## A15 Ta3Au (Pm-3n), uniaxial [001] strain of +1%
HSE results
density of states within about 0.2 eV of the Fermi level: 1.081 states/eV per atom
energy relative to the unstrained cell: 1.935 meV/atom
uniaxial stress, positive in tension: 3.598 GPa